## La₄SOSe₄ [Amm2]
PBEsol results
mean electron mass: 0.53 electron masses